DFT results

| Formula | Space group | System | Method | Remark | Result |
|---|---|---|---|---|---|
| ordered ScTa0.5Nb0.5O4 | Pnc2 | pressurized to 12 GPa | PBEsol | doubtful | mh* (harmonic average over directions) 0.864 m_e |
| C5H10CdN4O4S2 | P212121 | at 4 GPa | r²SCAN+D4 | doubtful | mh* (harmonic average over directions) 3.606 m_e |
| HgZn4S2Te3 | Cm | -0.75% biaxial strain in the (001) plane | PBEsol | - | mh* (harmonic average over directions) 0.155 m_e; E(ε) − E(0) 0.848 meV per atom; half-trace of the in-plane stress tensor (compression negative) -0.629 GPa |
| post-perovskite MgGeO3 | Cmcm | under biaxial strain of +0.5% in the (001) plane | TASK | - | mh* (harmonic average over directions) 1.637 m_e |
| K2AgF3 | P-3m1 | - | WC | doubtful | mh* (harmonic average over directions) 8.059 m_e |
| Mg4WTe3O16 | C2 | - | GLLB-SC | doubtful | mh* (harmonic average over directions) 6.223 m_e |
| zinc blende Si0.5Ge0.5 | F-43m | +2% [001] uniaxial strain | LDA | - | mh* (harmonic average over directions) 0.144 m_e; E(ε) − E(0) 2.941 meV per atom; σ_uniaxial (tensile > 0) 2.309 GPa |
| Mg3Cd3S4Se2 | P3m1 | (0001)-plane biaxial strain: +3%, cell clamped out of plane | GLLB-SC | - | mh* (harmonic average over directions) 0.580 m_e |
| C10H8Br2F2N2Pd | P-1 | pressurized to 0.5 GPa | HSE06 | doubtful | mh* (harmonic average over directions) 1.969 m_e |
| Mg3P2O8 | Cmce | - | mBJ | doubtful | mh* (harmonic average over directions) 3.247 m_e |
| GeSbF5 | P1 | - | vdW-DF-C09 | doubtful | mh* (harmonic average over directions) 5.359 m_e |
| CaPbAl2O5 | Cm | - | r2SCAN | - | mh* (harmonic average over directions) 1.488 m_e; median optical transition energy 7.818 eV |